Simulation summary

diamond (C), N_C–Sn_C pair, charge -1, atom: Sn with 1 N at 1.84 Å and 8 C at 1.90 to 2.55 Å, part of the defect / HSE06 ΔSCF on r2SCAN geometries (remark: such values missed their lab check, which had only other elements; one k-point can split like atoms by about 0.3 eV) / core-level Sn 3d binding-energy shift (relative to Sn on C's site at charge 0) -1.12 eV